DFT results

compound & system & theory & remark & absolute IR intensity A per cell (E-field perpendicular to the surface) [km/mol] \\
\hline
Q³ α-cristobalite SiO₂(101) surface (4.9 SiOH nm⁻²) & band of the skeletal bend at CH bonded to two C and Hf (mixed with the bend of CH bonded to two C and Hf; skeletal bend at Hf bonded to six C and two O; the highest in wavenumber of 3 such; one mode per cell) at the reacting site after the step O-H* + Hf(MeCp)2Me(OMe) → O-Hf(MeCp)Me(OMe)* + MeCpH, 1.6 nm² cell & rev-vdW-DF2 & not checked against measurements; the product may have lower forms & 1.4 \\